DFT results

Crystal & Space group & Method & Range-separation parameter [Å⁻¹] \\
\hline
Ra2LuSbO6 & Fm-3m & a fit to the RPA's screening (on r2SCAN's bands) & 1.44 \\
TlIn(BO3)2 & R-3 & a fit to the RPA's screening (on r2SCAN's bands) & 1.43 \\
Li3ClF6 & Cm & a fit to the RPA's screening (on r2SCAN's bands) & 1.39 \\
TlHCl2 & I4/mcm & a fit to the RPA's screening (on r2SCAN's bands) & 1.20 \\
BaAlSiH & P3m1 & a fit to the RPA's screening (on r2SCAN's bands) & 1.18 \\
defect chalcopyrite CdAl2Te4 & I-4 & a fit to the RPA's screening (on r2SCAN's bands) & 1.14 \\
CaB2S4 & I-4 & a fit to the RPA's screening (on r2SCAN's bands) & 1.32 \\
cadmium phosphorus triselenide & R-3 & a fit to the RPA's screening (on r2SCAN's bands) & 1.23 \\